Computed values

1. tetragonal GaBP2 in P-4m2, no. 115: WC average volume per atom 15.7 A^3/atom
2. hexagonal CoNiP in P-62m: PBEsol+DMFT largest paramagnetic-state d-shell local moment at long times 0.206 μB, largest instantaneous d-electron local moment 1.389 μB, quasiparticle mass enhancement 1.412
3. D03 Mg3Y: r2SCAN-L average volume per atom 23.8 A^3/atom
4. LiTaPtCd in F-43m: PET-OMat-S (machine-learned potential) min. optical phonon freq. at Γ (imag. as negative) 132.4 cm^-1
5. tetragonal Al4Si in I4/m, no. 87: HSE06 average volume per atom 15.7 A^3/atom
6. triclinic ZnScGaSe2STe in P1, no. 1: PBEsol+SOC (remark: doubtful) harmonic average of the effective mass of holes over crystal directions 1.661 m0
7. rhombohedral In7P4As3 in R3m, no. 160: PET-OMAD-S (machine-learned potential) incompressibility 60 GPa
8. tetragonal Ru2CuAl3 in P4/mmm, no. 123: HSE12 calculated Eg 0.00 eV